NbSi₂ in P6₂22, no. 180, K diffusing by the vacancy mechanism, substituting for Si, as a complex with a vacant Si site
functional: PBEsol on r2SCAN geometries
remark: not checked against measurements
binding energy of the solute–vacancy pair (positive values mean binding): 2.03 eV

CNb in Fm3̄m, no. 225, Sn diffusing by the vacancy mechanism, substituting for Nb, as a complex with a vacant Nb site
functional: optB86b-vdW on r2SCAN geometries
remark: not checked against measurements
binding energy of the solute–vacancy pair (positive values mean binding): 0.01 eV

CTi in Fm3̄m, no. 225, Os diffusing by the vacancy mechanism, substituting for Ti, as a complex with a vacant Ti site
functional: PBEsol on r2SCAN geometries
remark: not checked against measurements
binding energy of the solute–vacancy pair (positive values mean binding): 0.59 eV

MoN in Pnma, no. 62, Fe diffusing by the vacancy mechanism, Mo-site substitution plus Mo vacancy, b < c < a cell convention
functional: PBEsol on r2SCAN geometries
remark: not checked against measurements; the perfect host can distort, which makes this less sure
binding energy of the solute–vacancy pair (positive values mean binding): -0.09 eV

Ni₂Si in Pnma, no. 62, Mn diffusing by the vacancy mechanism, replacing nickel, paired with a nickel vacancy, b the shortest and c the longest axis
functional: optB86b-vdW on r2SCAN geometries
remark: not checked against measurements
binding energy of the solute–vacancy pair (positive values mean binding): 0.17 eV

NTi in Fm3̄m, no. 225, Sc diffusing by the vacancy mechanism, substituting for Ti, as a complex with a vacant Ti site
functional: DFT-r2SCAN
remark: not checked against measurements
binding energy of the solute–vacancy pair (positive values mean binding): 0.02 eV

C₂SiTi₃ in P6₃/mmc, no. 194, Nb diffusing by the vacancy mechanism, substituting for Si, as a complex with a vacant Si site
functional: RPBE on r2SCAN geometries
remark: not checked against measurements
binding energy of the solute–vacancy pair (positive values mean binding): -0.03 eV

Al₂Au in Fm3̄m, no. 225, Y diffusing by the vacancy mechanism, substituting for Al, as a complex with a vacant Al site
functional: RPBE on r2SCAN geometries
remark: not checked against measurements; may not be converged with the cell's size
binding energy of the solute–vacancy pair (positive values mean binding): 0.60 eV

NiSi2 in Fm-3m, W migration by the vacancy mechanism, on Ni's site, paired with a vacancy of Ni
functional: DFT-r2SCAN
remark: not checked against measurements
binding energy of the solute–vacancy pair (positive values mean binding): 0.19 eV

Si₂Ti in Cmcm, no. 63, W diffusing by the vacancy mechanism, on the Ti site, paired with a V_Ti, axes a < c < b
functional: optB86b-vdW on r2SCAN geometries
remark: not checked against measurements
binding energy of the solute–vacancy pair (positive values mean binding): 0.26 eV

RuSi in Pm3̄m, no. 221, Sn diffusing by the vacancy mechanism, initial configuration Sn on Ru site plus V(Ru), ground-state pair has Sn shifted to the Si site
functional: DFT-r2SCAN
remark: not checked against measurements; may not be converged with the cell's size; the host rearranges differently round the pair and the lone vacancy
binding energy of the solute–vacancy pair (positive values mean binding): 0.65 eV

Al₃Ru₂ in I4/mmm, no. 139, Bi diffusing by the vacancy mechanism, substituting for Al, as a complex with a vacant Al site
functional: DFT-r2SCAN
remark: not checked against measurements
binding energy of the solute–vacancy pair (positive values mean binding): 0.91 eV

CMo in P6̄m2, no. 187, Bi diffusing by the vacancy mechanism, substituting for C, as a complex with a vacant C site
functional: RPBE on r2SCAN geometries
remark: not checked against measurements
binding energy of the solute–vacancy pair (positive values mean binding): 0.46 eV

MoSi2 in I4/mmm, Zr migration by the vacancy mechanism, on Mo's site, paired with a vacancy of Mo
functional: DFT-r2SCAN
remark: not checked against measurements; may not be converged with the cell's size
binding energy of the solute–vacancy pair (positive values mean binding): 0.10 eV

AlCTi₂ in P6₃/mmc, no. 194, Na diffusing by the vacancy mechanism, substituting for Al, as a complex with a vacant Al site
functional: DFT-r2SCAN
remark: not checked against measurements; a structure wasn't relaxed in its final electronic state
binding energy of the solute–vacancy pair (positive values mean binding): 0.10 eV

CHf in Fm3̄m, no. 225, Ag diffusing by the vacancy mechanism, substituting for C, as a complex with a vacant C site
functional: RPBE on r2SCAN geometries
remark: not checked against measurements
binding energy of the solute–vacancy pair (positive values mean binding): 0.16 eV

TiSi in Pnma, Y migration by the vacancy mechanism, on Ti's site, paired with a vacancy of Ti, axes b < c < a
functional: RPBE on r2SCAN geometries
remark: not checked against measurements
binding energy of the solute–vacancy pair (positive values mean binding): 0.10 eV

N₃Nb₄ in I4/mmm, no. 139, Ag diffusing by the vacancy mechanism, substituting for Nb, as a complex with a vacant Nb site
functional: optB86b-vdW on r2SCAN geometries
remark: not checked against measurements
binding energy of the solute–vacancy pair (positive values mean binding): 0.35 eV

CZr in Fm3̄m, no. 225, Cr diffusing by the vacancy mechanism, substituting for Zr, as a complex with a vacant Zr site
functional: DFT-r2SCAN
remark: not checked against measurements
binding energy of the solute–vacancy pair (positive values mean binding): 1.15 eV

AlSc in Pm3̄m, no. 221, Mo diffusing by the vacancy mechanism, initial configuration Mo on Sc site plus V(Sc), ground-state pair has Mo shifted to the Al site
functional: PBEsol on r2SCAN geometries
remark: not checked against measurements; the host rearranges differently round the pair and the lone vacancy
binding energy of the solute–vacancy pair (positive values mean binding): 0.54 eV